| Compound | Space group | Method | Result |
|---|---|---|---|
| MnCuSbS4 | Imma | r2SCAN+SOC | μ_orb of Mn (spins ∥ c) 0.000 μ_B; μ_orb of Mn (spins ∥ a) 0.005 μ_B |
| Ni5Co2Mn | Fmm2 | r2SCAN+SOC | Mn orbital moment for magnetization along the b axis 0.013 μ_B; μ_orb of Mn (spins ∥ c) 0.016 μ_B |